When monoclinic Ba2FeRuO6 (C2/m, #12) is calculated with PBE+U, the maximum local magnetic moment is 3.84 μ_B and the magnetic polarization J is 0.00 T. When rhombohedral LuSiSe3 (R-3, #148) is calculated with r2SCAN+rVV10, the E_form is -1.3 eV/atom.